Calculated properties

When the reaction Ru(tmm)(CO)3 → Ru(tmm)(CO)2* + CO* (Ru(tmm)(CO)3 = tricarbonyl(trimethylenemethane)ruthenium) at a full inhibitor layer of butanal (bound by butanal → C4H7O* + ½ H2; 3.8 per nm²), less one molecule per cell, on pristine Ru(0001) (1.57 nm² cell, gas at 10 Pa) is calculated with transition-state theory on r2SCAN+rVV10 (remark: not checked against measurements; from a constrained structure, not a true saddle; the inhibitors move aside, over an unknown barrier; the top may be a constrained point on the way into the layer; with estimated vibrations), the log10 of the net turnover frequency in s⁻¹ at 150 °C, neglecting competing reactions is -0.4, the log10 of the net turnover frequency in s⁻¹ at 250 °C, neglecting competing reactions is -0.5 and the log10 of the net turnover frequency in s⁻¹ at 350 °C, neglecting competing reactions is -0.7.
We ran transition-state theory on r2SCAN+rVV10 on the reaction pyridine → C5H4N* + H* (by C-H scission) on pristine W(110) (1.13 nm² cell, gas at 10 Pa) (remark: this method missed its lab check on sticking probabilities; assumes that the H is carried off) and found that its log10 of the net turnover frequency in s⁻¹ at 150 °C, neglecting competing reactions is 4.4, its log10 of the net turnover frequency in s⁻¹ at 250 °C, neglecting competing reactions is 4.4, its log10 of the net turnover frequency in s⁻¹ at 350 °C, neglecting competing reactions is 4.4 and its log10 of the net turnover frequency in s⁻¹ at 450 °C, neglecting competing reactions is 4.3.
We ran transition-state theory on ωB97M-V//r2SCAN+rVV10 on the reaction O-H* + SiH4 → O-SiH3* + H2 on amorphous Al2O3 with 7.2 OH per nm² (1.11 nm² cell, gas at 10 Pa) (remark: r2SCAN+rVV10 missed its lab check on sticking probabilities; a higher saddle may lie on the way; an unconfirmed saddle; an upper limit; from a constrained structure, not a true saddle; includes a surface proton's move; one patch of a glass that a learned potential made; other bonds change too; the slab has a lower form) and found that its log10 of the net turnover frequency in s⁻¹ at 150 °C, neglecting competing reactions is -5.0, its log10 of the net turnover frequency in s⁻¹ at 250 °C, neglecting competing reactions is -3.8, its log10 of the net turnover frequency in s⁻¹ at 350 °C, neglecting competing reactions is -2.9 and its log10 of the net turnover frequency in s⁻¹ at 450 °C, neglecting competing reactions is -2.3.
When the reaction [CH3O3S]* + Hf(NMe2)4 → NMe2* + [CH3O3S]Hf(NMe2)3 (Hf(NMe2)4 = tetrakis(dimethylamido)hafnium) at a full inhibitor layer of methanesulfonic acid (bound by MeSO3H + OH* → CH3SO3* + H2O; 3.4 per nm²), less one molecule per cell, on a-SiO₂ (4.1 OH/nm²) (1.45 nm² cell, gas at 10 Pa) is calculated with transition-state theory on ωB97M-V//r2SCAN+rVV10 (remark: not checked against measurements; a higher saddle may lie on the way; an unconfirmed saddle; one patch of a glass that a learned potential made; the separated products may be too high; the slab has a lower form; with estimated vibrations), the log10 of the net turnover frequency in s⁻¹ at 150 °C, neglecting competing reactions is 2.8, the log10 of the net turnover frequency in s⁻¹ at 250 °C, neglecting competing reactions is 1.4 and the log10 of the net turnover frequency in s⁻¹ at 350 °C, neglecting competing reactions is 0.4.
When the reaction O-H* + MoO2Cl2 → O-MoO2Cl* + HCl at a full inhibitor layer of butanethiol (bound by BuSH + OH* → C4H9S* + H2O; 2.7 per nm²) on amorphous TiO2 with 4.1 OH per nm² (1.46 nm² cell, gas at 10 Pa) is calculated with transition-state theory on r2SCAN+rVV10 (remark: not checked against measurements; an unconfirmed saddle; one patch of a glass that a learned potential made; other bonds change too; the separated products may be too high; with estimated vibrations), the log10 of the net turnover frequency in s⁻¹ at 250 °C, neglecting competing reactions is 4.2, the log10 of the net turnover frequency in s⁻¹ at 400 °C, neglecting competing reactions is 3.6 and the log10 of the net turnover frequency in s⁻¹ at 550 °C, neglecting competing reactions is 3.0.
We ran transition-state theory on optB88-vdW//r2SCAN+rVV10 on the reaction MoCp2H2 → MoH2(C5H5)* + C5H5* (MoCp2H2 = bis(cyclopentadienyl)dihydridomolybdenum) at a full inhibitor layer of acetylacetone (enol) (bound by Hacac → C5H7O2* + ½ H2; 3.4 per nm²) on bare TiN(100) (1.78 nm² cell, gas at 10 Pa) (remark: not checked against measurements; a structure isn't fully relaxed; from a constrained structure, not a true saddle; the final products' energy is unknown; with estimated vibrations) and found that its log10 of the net turnover frequency in s⁻¹ at 150 °C, neglecting competing reactions is -56.1, its log10 of the net turnover frequency in s⁻¹ at 250 °C, neglecting competing reactions is -45.5 and its log10 of the net turnover frequency in s⁻¹ at 350 °C, neglecting competing reactions is -38.3.
We ran transition-state theory on optB88-vdW//r2SCAN+rVV10 on the reaction Ru(EtCp)2 → Ru(EtCp)* + EtCp* (Ru(EtCp)2 = bis(ethylcyclopentadienyl)ruthenium) at a full inhibitor layer of butylphosphonic acid (bound by BuPO3H2 → PC4H10O3* + ½ H2; 5.9 per nm²) on pristine Mo(110) (1.54 nm² cell, gas at 10 Pa) (remark: not checked against measurements; a structure isn't fully relaxed; a surface atom is drawn up, over an unknown barrier; from a constrained structure, not a true saddle; its electronic state is in doubt; the final products' energy is unknown; with estimated vibrations) and found that its log10 of the net turnover frequency in s⁻¹ at 150 °C, neglecting competing reactions is -101.2, its log10 of the net turnover frequency in s⁻¹ at 250 °C, neglecting competing reactions is -82.1 and its log10 of the net turnover frequency in s⁻¹ at 350 °C, neglecting competing reactions is -69.2.
We ran transition-state theory on rev-vdW-DF2//r2SCAN+rVV10 on the reaction Si-H* + PH2(tBu) → Si-PH(tBu)* + H2 (PH2(tBu) = (tert-butyl)phosphine) on Si(110) covered by a monolayer of hydrogen (one atom bound to each uppermost Si) (1.25 nm² cell, gas at 10 Pa) (remark: this method missed its lab check on sticking probabilities; with estimated vibrations) and found that its log10 of the net turnover frequency in s⁻¹ at 150 °C, neglecting competing reactions is -18.3, its log10 of the net turnover frequency in s⁻¹ at 250 °C, neglecting competing reactions is -14.8, its log10 of the net turnover frequency in s⁻¹ at 350 °C, neglecting competing reactions is -12.3 and its log10 of the net turnover frequency in s⁻¹ at 450 °C, neglecting competing reactions is -10.5.
When the reaction aniline → C6H6N* + H* (by C-H scission) on bare Ir(111) (1.02 nm² cell, gas at 10 Pa) is calculated with transition-state theory on optB88-vdW//r2SCAN+rVV10 (remark: r2SCAN+rVV10 missed its lab check on sticking probabilities; assumes that the H is carried off; with estimated vibrations), the log10 of the net turnover frequency in s⁻¹ at 150 °C, neglecting competing reactions is 0.0, the log10 of the net turnover frequency in s⁻¹ at 250 °C, neglecting competing reactions is 2.8, the log10 of the net turnover frequency in s⁻¹ at 350 °C, neglecting competing reactions is 4.2 and the log10 of the net turnover frequency in s⁻¹ at 450 °C, neglecting competing reactions is 4.1.
We ran transition-state theory on HSE06-D3(BJ)//r2SCAN+rVV10 on the reaction [CH3O3S]* + MoO2Cl2 → Cl* + [CH3O3S]MoO2Cl at a full inhibitor layer of methanesulfonic acid (bound by MeSO3H + NH2* → CH3SO3* + NH3; 3.4 per nm²) on a-Si₃N₄ with an areal density of 4.3 per nm² for NH₂ and 4.3 per nm² for NH (1.16 nm² cell, gas at 10 Pa) (remark: not checked against measurements; from a constrained structure, not a true saddle; its edge-sharing tetrahedra may be unusually reactive; one patch of a glass that a learned potential made; the slab has a lower form; with estimated vibrations) and found that its log10 of the net turnover frequency in s⁻¹ at 250 °C, neglecting competing reactions is -15.9, its log10 of the net turnover frequency in s⁻¹ at 400 °C, neglecting competing reactions is -12.5 and its log10 of the net turnover frequency in s⁻¹ at 550 °C, neglecting competing reactions is -10.3.
When the reaction Hf(NMe2)4 → Hf(NMe2)3* + NMe2* (Hf(NMe2)4 = tetrakis(dimethylamido)hafnium) at a full inhibitor layer of 2,2,6,6-tetramethyl-3,5-heptanedione (enol) (bound by Hthd → C11H19O2* + ½ H2; 1.3 per nm²) on pristine Cu(111) (1.48 nm² cell, gas at 10 Pa) is calculated with transition-state theory on rev-vdW-DF2//r2SCAN+rVV10 (remark: not checked against measurements; no saddle was found; the inhibitors move aside, over an unknown barrier; the product can fall back, so it assumes a further step that takes 1 s; the products lie above the transition state; with estimated vibrations), the log10 of the net turnover frequency in s⁻¹ at 150 °C, neglecting competing reactions is -30.0, the log10 of the net turnover frequency in s⁻¹ at 250 °C, neglecting competing reactions is -27.8 and the log10 of the net turnover frequency in s⁻¹ at 350 °C, neglecting competing reactions is -26.3.
When the reaction O-H* + HfCl4 → O-HfCl3* + HCl at a full inhibitor layer of pyrrole (bound by pyrrole + OH* → C4H4N* + H2O; 3.3 per nm²), less one molecule per cell, on amorphous HfO2 with 6.7 OH per nm² (1.19 nm² cell, gas at 10 Pa) is calculated with transition-state theory on rev-vdW-DF2//r2SCAN+rVV10 (remark: not checked against measurements; one patch of a glass that a learned potential made; with estimated vibrations), the log10 of the net turnover frequency in s⁻¹ at 150 °C, neglecting competing reactions is -2.4, the log10 of the net turnover frequency in s⁻¹ at 250 °C, neglecting competing reactions is 0.5 and the log10 of the net turnover frequency in s⁻¹ at 350 °C, neglecting competing reactions is 2.5.
We ran transition-state theory on r2SCAN+rVV10 on the reaction Ru(EtCp)2 → Ru(EtCp)* + EtCp* (Ru(EtCp)2 = bis(ethylcyclopentadienyl)ruthenium) on a-InGaZnO₄ (6.9 OH/nm²) (1.16 nm² cell, gas at 10 Pa) (remark: this method missed its lab check on sticking probabilities; crowded by its periodic images; one patch of a glass that a learned potential made; the product can fall back, so it assumes a further step that takes 1 s; the saddle covers only part of the step; the slab has a lower form; with estimated vibrations) and found that its log10 of the net turnover frequency in s⁻¹ at 150 °C, neglecting competing reactions is -23.3, its log10 of the net turnover frequency in s⁻¹ at 250 °C, neglecting competing reactions is -21.2, its log10 of the net turnover frequency in s⁻¹ at 350 °C, neglecting competing reactions is -20.2 and its log10 of the net turnover frequency in s⁻¹ at 450 °C, neglecting competing reactions is -19.4.
When the reaction HfCl4 → HfCl3* + Cl* at a full inhibitor layer of ethanol (bound by EtOH + OH* → C2H5O* + H2O; 5.6 per nm²), less one molecule per cell, on Cu₂O(100) with 5.6 bridging OH/nm² (model of native copper oxide) (1.43 nm² cell, gas at 10 Pa) is calculated with transition-state theory on HSE06-D3(BJ)//r2SCAN+rVV10 (remark: not checked against measurements; a higher saddle may lie on the way; a product has no bond to the surface, and might desorb; the product can fall back, so it assumes a further step that takes 1 s; with estimated vibrations), the log10 of the net turnover frequency in s⁻¹ at 150 °C, neglecting competing reactions is 4.2, the log10 of the net turnover frequency in s⁻¹ at 250 °C, neglecting competing reactions is 3.9 and the log10 of the net turnover frequency in s⁻¹ at 350 °C, neglecting competing reactions is 1.7.
We ran transition-state theory on r2SCAN+rVV10 on the reaction C4H10O3P* + H2 → BuPO3H2 + H* at a full inhibitor layer of butylphosphonic acid (bound by BuPO3H2 + OH* → PC4H10O3* + H2O; 4.7 per nm²) on a-Ta₂O₅ (4.7 OH/nm²) (1.27 nm² cell, gas at 10 Pa) (remark: this method missed its lab check on layers' densities and losses; one patch of a glass that a learned potential made; the loss may only thin the layer; the reference surface relaxed to a lower form; the slab has a lower form) and found that its log10 of the net turnover frequency in s⁻¹ at 150 °C, neglecting competing reactions is -22.4, its log10 of the net turnover frequency in s⁻¹ at 250 °C, neglecting competing reactions is -16.0, its log10 of the net turnover frequency in s⁻¹ at 350 °C, neglecting competing reactions is -11.7 and its log10 of the net turnover frequency in s⁻¹ at 450 °C, neglecting competing reactions is -8.6.
We ran transition-state theory on r2SCAN+rVV10 on the reaction Si-H* + MoOCl4 → Si-(MoOCl4·H)* on 4H-SiC(0001), with one H on each top Si atom (0.98 nm² cell, gas at 10 Pa) (remark: this method missed its lab check on sticking probabilities; an electron probably moves on adsorption; on the hexagonally stacked one of this polytype's two terraces; the product can fall back, so it assumes a further step that takes 1 s) and found that its log10 of the net turnover frequency in s⁻¹ at 150 °C, neglecting competing reactions is -15.9, its log10 of the net turnover frequency in s⁻¹ at 250 °C, neglecting competing reactions is -13.1, its log10 of the net turnover frequency in s⁻¹ at 350 °C, neglecting competing reactions is -11.3 and its log10 of the net turnover frequency in s⁻¹ at 450 °C, neglecting competing reactions is -11.2.